DFT results

Within DD-r2SCAN + one-dimensional multiphonon theory with HSE06 coupling, Y on Al's site in α-Al2O3 (space group R-3c) (net spin 1 μB at charge +1 and 0 μB at charge 0) (remark: the carrier changes its orbital on the way; from an extrapolated curve; such values missed their lab check badly, and real capture can be far faster) is found to have a direct multiphonon capture cross-section at 300 K (hole capture at charge 0) of 4.6e-16 cm².